Calculated properties

SnO (F-43m) by SevenNet-l3i5 (machine-learned potential) (remark: doubtful: it includes the strain energy of another functional's geometry) → relative energy vs. the Cmc21 polymorph 353.7 meV per atom
Al2O3 (R-3) by GGA-PBEsol → relative energy vs. the Cmc21 polymorph -61.60 meV per atom